{"formula": "(010) 180° DW in polar Pca21-phase HfO2", "case": "with the tetragonal pattern reversed and the polar layers in register, which is locally Pbca, strained across the polar axis by 0% along a and +3% along b", "xc": "r2SCAN+rVV10", "mean bond length of Hf (inside a domain) [Å]": 2.157, "mean bond length of Hf (at the wall) [Å]": 2.155, "mean bond length of Hf (at the moving wall's transition state) [Å]": 2.196}
{"formula": "the 180° domain wall on (100) in polar orthorhombic (Pca21) Hf0.5Zr0.5O2", "case": "with the tetragonal pattern kept and the polar layers in register, cations ordered in planes that alternate along c", "xc": "r2SCAN+rVV10", "mean bond length of Hf (inside a domain) [Å]": 2.144, "mean bond length of Zr (inside a domain) [Å]": 2.160, "mean bond length of Hf (at the wall) [Å]": 2.143, "mean bond length of Zr (at the wall) [Å]": 2.158, "mean bond length of Hf (at the moving wall's transition state) [Å]": 2.144, "mean bond length of Zr (at the moving wall's transition state) [Å]": 2.161}